Q: What does GGA-PBEsol give for monoclinic Li2CoAlO4 (No. 12)?
A: The average distance d_avg from Li to the 6 nearest atoms is 2.090 angstrom.